Cs2CuAlP2 (#84) was studied in HSE06, where its E_form equals -0.5 eV/atom.